Simulation summary

N on O's site near the interface of SiO2 on the polar faces of GaN (1.2 Å into the amorphous SiO2 from interface 2, the N face, (000-1), of GaN against SiO2, at a site bonded to 2 Si) was studied in DFT-HSE06 (remark: one site in one model; shallow levels aren't counted; includes a wider rearrangement of the stack), where its stable charge state at the VBM of GaN equals 2 e and its thermodynamically stable charge state at E_F = E_CBM in GaN equals -1 e.
Within HISS, Ca on Ga's site with added H near the interface of Al2O3 on GaN(0001) (interface 1 (Al2O3 on Ga-polar GaN(0001)), 3.3 Å into the GaN) (remark: one site in one model; shallow levels aren't counted; its depth differs with its charge) is found to have a stable charge state at the VBM of GaN of 2 e and a thermodynamically stable charge state at E_F = E_CBM in GaN of 0.00 e.
Within HISS, near-interfacial oxygen vacancy in the Al2SiO5/GaN(0001) system (0.8 Å inside the amorphous Al2SiO5 from interface 1, where it meets the Ga face (0001) of GaN, site with bonds to 2 Al and 1 Ga) (remark: one site in one model; shallow levels aren't counted; a lower structure may be missing) is found to have a stable charge state at the VBM of GaN of 2 e and a thermodynamically stable charge state at E_F = E_CBM in GaN of 0.00 e.